Simulation summary

PBE+D3(BJ) gives Zr2SeTe3 (space group #156) an electronic DOS in a window of about ±0.4 eV centered on the Fermi energy of 0.307 states/eV per atom.

DFT-PBEsol gives a neutral Mo interstitial in WMo3Te8 (space group Pmm2) (24-atom cell, from the pure elements) (remark: doubtful: it includes the strain energy of another functional's geometry) an E_f of 2.6 eV.